Computed values

1. intermetallic FePt$_{4}$Zn(110) slab [P4/mmm], film 3.9 angstroms in thickness: HSE03 computed electronic band gap 0.00 eV
2. intermetallic Ir$_{3}$RhAl$_{6}$ [P3m1], neutral Al vacancy (site 5 of 6), supercell of 30 atoms: BLYP density of states N(E) averaged over approximately E$_{F}$ ± 0.4 eV 0.480 states/eV per atom
3. CsCrTe2 [R3m]: MVS computed maximum bandgap in the neighbourhood of the Fermi energy 0.680 eV, computed HOMO-LUMO energy gap ΔE$_{HL}$ 0.680 eV
4. HfNiSi2 [P4/nmm], Zn substituting for Ni, 1 in 8: hybrid DFT (HSE06) substitution energy 0.99 eV
5. lutetium(III) telluride (Lu$_{2}$Te$_{3}$) [Fddd]: DFT (r2SCAN) lattice parameter along the a axis 8.587 Å, unit-cell edge length b 12.10 Å, cell length c 25.65 Å
6. YCu3O4 [Pm-3n], F substituting for O, 1 in 16: DFT (PBEsol) substitution energy -0.32 eV
7. intermetallic MnFe$_{2}$Co$_{2}$Ni$_{7}$ [P$\bar{4}$m2], neutral interstitial C, 48-atom host supercell, chemical potentials taken from the elemental phases: DFT (r2SCAN) E$_{form}$ 0.38 eV
8. intermetallic Sc$_{4}$Zn [I4/mmm], Cd on the Zn site, 1 of 5 replaced: hybrid DFT (HSE06) substitution energy 0.32 eV
9. cubic perovskite SrFeO3 [Pm-3m]: MS2 density of states N(E) averaged over approximately E$_{F}$ ± 0.4 eV 0.224 states/eV per atom, spin polarisation near the Fermi level -30.63 %, highest spin magnetic moment among all atomic sites 2.963 Bohr magnetons; vs expt.: ordered moment 2.7 μB (cubic perovskite, for Fe, 77 K, stoichiometric, helical order)
10. Pt3Ni2CuAl6 [P2/m], Au substituting for Ni, 1 in 4: DFT (LDA) (remark: doubtful: it includes the strain energy of another functional's geometry) substitution energy 0.74 eV
11. HfTi$_{5}$C$_{3}$ (hafnium titanium carbide) [C2/m], Sc on the Hf site, 1 of 4 replaced: r2SCAN+SOC (remark: doubtful: it includes the strain energy of another functional's geometry) substitution energy 0.46 eV
12. C54 titanium disilicide, Rh on the Ti site, 25% Rh-doped: DFT (r2SCAN) density of states N(E) averaged over approximately E$_{F}$ ± 0.4 eV 0.346 states/eV per atom